We ran r2SCAN meta-GGA on Ge$_{2}$NiPd$_{3}$Si$_{2}$ (space group Pm) and found that its average distance from Ge to its 6 nearest neighbors is 2.509 angstrom and its average distance from Si to its 6 nearest neighbors is 2.507 angstrom.

We ran r2SCAN meta-GGA on Ge$_{2}$Ni$_{4}$Si$_{2}$Zr$_{3}$ (space group Cm) and found that its average distance from Ge to its 6 nearest neighbors is 2.512 angstrom and its average distance from Si to its 6 nearest neighbors is 2.469 angstrom.

When Ge$_{3}$Mg$_{2}$O$_{8}$ (space group C2/m) is calculated with HSE06 hybrid DFT, the average distance from Ge to its 6 nearest neighbors is 1.899 angstrom.

We ran r2SCAN meta-GGA on ordered Ge$_{0.75}$Si$_{0.25}$O$_{2}$ (space group P2/m) and found that its average distance from Ge to its 6 nearest neighbors is 1.880 angstrom.